Calculated properties

## α-quartz SiO2(0001) with 9.7 geminal silanols per nm², etch step (*O)2SiF(OH) + HF(g) + H2O(g) → (*O)2SiF2 + H2O(g) + H2O(g) (HF replacing OH, with H2O as the proton's relay), 1.44 nm² cell
transition-state theory on rev-vdW-DF2//r2SCAN+rVV10 results
remark: r2SCAN+rVV10 missed its lab check on barriers; the products lie above the transition state
base-10 logarithm of the first-order rate constant in s⁻¹ for reaction of the adsorbed reactant at 25 °C: -1.5
base-10 logarithm of the first-order rate constant in s⁻¹ for reaction of the adsorbed reactant at 250 °C: 4.5
base-10 logarithm of the first-order rate constant in s⁻¹ for reaction of the adsorbed reactant at 600 °C: 7.6